amorphous Si3N4 with surface densities of 4.3 NH2 and 4.3 NH per nm², reaction N-H* + HfCpCl3 → N-Hf(C5H5)Cl2* + HCl (HfCpCl3 = trichloro(cyclopentadienyl)hafnium) at a full inhibitor layer of acetylacetone (enol) (bound by Hacac + NH2* → C5H7O2* + NH3; 3.4 per nm²), less one molecule per cell,, A = 1.16 nm² per cell by r2SCAN+rVV10 (remark: not checked against measurements; from a constrained structure, not a true saddle; its edge-sharing tetrahedra may be unusually reactive; one patch of a glass that a learned potential made; the slab has a lower form) → apparent activation energy relative to the separated reactants 1.19 eV, reaction barrier from the adsorbed state 2.24 eV, change in transition-state energy due to the inhibitor (inhibited − uninhibited, most favorable site on each) 1.85 eV
hydroxylated monoclinic ZrO2 (-111) surface with a bridging OH density of 4.5 nm⁻², reaction O-H* + MoCl5 → O-MoCl4* + HCl at a full inhibitor layer of butylphosphonic acid (bound by BuPO3H2 + OH* → PC4H10O3* + H2O; 4.5 per nm²), less one molecule per cell,, A = 1.33 nm² per cell by HSE06-D3(BJ)//r2SCAN+rVV10 (remark: not checked against measurements; an unconfirmed saddle; the reference layer relaxed to a lower form) → apparent activation energy relative to the separated reactants 0.57 eV, reaction barrier from the adsorbed state 1.41 eV, change in transition-state energy due to the inhibitor (inhibited − uninhibited, most favorable site on each) 3.01 eV
bare Ru(0001), reaction [C2H3O2]* + TiCl4 → Cl* + [C2H3O2]TiCl3* at a full inhibitor layer of acetic acid (bound by AcOH → C2H3O2* + ½ H2; 7.6 per nm²), less one molecule per cell,, 1.57 nm² cell by rev-vdW-DF2//r2SCAN+rVV10 (remark: not checked against measurements; from a constrained structure, not a true saddle) → apparent activation energy relative to the separated reactants -0.09 eV, reaction barrier from the adsorbed state 0.50 eV
amorphous HfO2 with 6.7 OH/nm², reaction O-[C4H12NSi]* + Hf(NEtMe)4 → O-Hf(NEtMe)3* + [C4H12NSi]NEtMe (Hf(NEtMe)4 = tetrakis(ethylmethylamido)hafnium) at a full inhibitor layer of bis(dimethylamino)dimethylsilane (bound by SiMe2(NMe2)2 + H* → SiC4H12N* + C2H7N; 1.7 per nm²), A = 1.19 nm² per cell by rev-vdW-DF2//r2SCAN+rVV10 (remark: not checked against measurements; a higher saddle may lie on the way; from a constrained structure, not a true saddle; one patch of a glass that a learned potential made; other bonds change too; the true top may be higher) → apparent activation energy relative to the separated reactants 1.08 eV, reaction barrier from the adsorbed state 1.93 eV
dried amorphous SiO2 with 1.4 × 10¹⁴ free OH/cm² and strained, exposed surface Si, reaction O-H* + HfCl4 → O-HfCl3* + HCl at a full inhibitor layer of butanethiol (bound by BuSH → C4H9S* + H*; 0.7 per nm²), A = 1.45 nm² per cell by ωB97M-V//r2SCAN+rVV10 (remark: not checked against measurements; one patch of a glass that a learned potential made; the slab has a lower form) → apparent activation energy relative to the separated reactants -0.24 eV, reaction barrier from the adsorbed state 0.93 eV, change in transition-state energy due to the inhibitor (inhibited − uninhibited, most favorable site on each) 0.04 eV, final-state energy with products adsorbed, relative to reactants at infinite separation -0.47 eV, net reaction energy with reactants and products at infinite separation -0.15 eV
FSG dielectric (SiOF) with [F] = 7 at.% (Si36F8O68), reaction Si-O + NH3 → Si-NH2 + H-O of one molecule with one Si-O bond, search over bonds of this kind, lowest result by r2SCAN on r2SCAN+rVV10 geometries (remark: barely checked against measurements; the glass is a bond-switching model; probably about 0.2 eV too low, to judge by coupled cluster on molecules) → transition-state energy relative to the gas-phase molecule and pristine glass 0.61 eV
vitreous HfSiO4, reaction Si-O + H2O → Si-OH + H-O of one molecule with one Si-O bond, one scissile bond (1.59 Å, chosen for a low TS), attacked Si center bound to 4 O, leaving-group O to 1 Si and 1 Hf at 117° to the scissile bond by r2SCAN on r2SCAN+rVV10 geometries (remark: barely checked against measurements; a learned potential made the glass; other bonds change too; probably about 0.2 eV too low, to judge by coupled cluster on molecules; the search is unsure in glasses with a metal; the attacked bond doesn't fully break) → transition-state energy relative to the gas-phase molecule and pristine glass -0.19 eV
vitreous TiO2, reaction Ti-O + NH3 → Ti-NH2 + H-O of one molecule with one Ti-O bond, local geometry of one bond selected for a low transition state: length 1.92 Å, Ti–O–Ti angles involving it 105° and 114°, 5 O nearest neighbours at the attacked Ti, 3 Ti at the leaving O by r2SCAN on r2SCAN+rVV10 geometries (remark: barely checked against measurements; a learned potential made the glass; other bonds change too; probably about 0.2 eV too low, to judge by coupled cluster on molecules; the search is unsure in glasses with a metal; the attacked bond doesn't fully break) → transition-state energy relative to the gas-phase molecule and pristine glass 0.92 eV
amorphous Ta2O5 with 4.7 OH per nm², reaction [C6H5N]H* + MoO2Cl2 → [C6H5N]MoOCl2(OH)* at a full inhibitor layer of aniline (bound by aniline + OH* → C6H6N* + H2O; 3.9 per nm²), 1.27 nm² cell by rev-vdW-DF2//r2SCAN+rVV10 (remark: not checked against measurements; one patch of a glass that a learned potential made; the slab has a lower form) → apparent activation energy relative to the separated reactants 1.18 eV, reaction barrier from the adsorbed state 1.62 eV, final-state energy with products adsorbed, relative to reactants at infinite separation 0.54 eV
clean TiN(100), reaction [C4H10O3P]* + Mo(cht)(CO)3 → [C4H10O3P]Mo(cht)(CO)2* + CO (Mo(cht)(CO)3 = tricarbonyl(cycloheptatriene)molybdenum) at a full inhibitor layer of butylphosphonic acid (bound by BuPO3H2 → PC4H10O3* + ½ H2; 5.6 per nm²), less one molecule per cell,, A = 1.78 nm² per cell by optB88-vdW//r2SCAN+rVV10 (remark: not checked against measurements; a higher saddle may lie on the way; a spectator ligand has slipped on or left its metal) → apparent activation energy relative to the separated reactants 2.78 eV
bare W(110), reaction Mo(NMe2)4 → Mo(NMe2)3* + NMe2* (Mo(NMe2)4 = tetrakis(dimethylamido)molybdenum) at a full inhibitor layer of acetylacetone (enol) (bound by Hacac → C5H7O2* + ½ H2; 2.7 per nm²), 1.48 nm² cell by r2SCAN+rVV10 (remark: not checked against measurements; a structure isn't fully relaxed; from a constrained structure, not a true saddle; its electronic state is in doubt; the inhibitors move aside, over an unknown barrier) → apparent activation energy relative to the separated reactants 5.10 eV, reaction barrier from the adsorbed state 5.83 eV, change in transition-state energy due to the inhibitor (inhibited − uninhibited, most favorable site on each) 9.91 eV
amorphous Al2O3 with 7.2 OH/nm², reaction O-H* + Ru(C6H6)(chd) → O-Ru(chd)(C6H6·H)* (Ru(C6H6)(chd) = (benzene)(1,3-cyclohexadiene)ruthenium), A = 1.11 nm² per cell by optB88-vdW//r2SCAN+rVV10 (remark: r2SCAN+rVV10 missed its lab check on barriers; a lower path may exist; one patch of a glass that a learned potential made; the slab has a lower form) → apparent activation energy relative to the separated reactants 0.79 eV
bare Cu(111), reaction [C2HN3]H* + RuO4 → [C2HN3]ORuO2(OH)* at a full inhibitor layer of 1,2,4-triazole (bound by triazole → C2H2N3* + ½ H2; 5.4 per nm²), 1.48 nm² cell by rev-vdW-DF2//r2SCAN+rVV10 (remark: not checked against measurements; from a constrained structure, not a true saddle) → apparent activation energy relative to the separated reactants 0.91 eV, reaction barrier from the adsorbed state 1.32 eV
clean Mo(110) surface, reaction Mo(NtBu)2(NMe2)2 → Mo(NtBu)2(NMe2)* + NMe2* (Mo(NtBu)2(NMe2)2 = bis(tert-butylimido)bis(dimethylamido)molybdenum) at a full inhibitor layer of acetic acid (bound by AcOH → C2H3O* + O* + ½ H2; 3.9 per nm²), A = 1.54 nm² per cell by optB88-vdW//r2SCAN+rVV10 (remark: not checked against measurements; from a constrained structure, not a true saddle) → apparent activation energy relative to the separated reactants 0.91 eV, reaction barrier from the adsorbed state 2.12 eV, change in transition-state energy due to the inhibitor (inhibited − uninhibited, most favorable site on each) 4.93 eV
vitreous GeS2, reaction Ge-S + H2O → Ge-OH + H-S of one molecule with one Ge-S bond, search over bonds of this kind, lowest result by r2SCAN on r2SCAN+rVV10 geometries (remark: barely checked against measurements; a learned potential made the glass; probably about 0.2 eV too low, to judge by coupled cluster on molecules; the attacked bond doesn't fully break) → transition-state energy relative to the gas-phase molecule and pristine glass -0.11 eV